First-principles data

Formula	Symmetry	Method	Remark	SnO2–SiO2 mixing energy (Pbcn endmembers as reference) [meV atom⁻¹]
orthorhombic SnSiO4	Pnc2	PBE+D3	doubtful: it includes the strain energy of another functional's geometry	109.2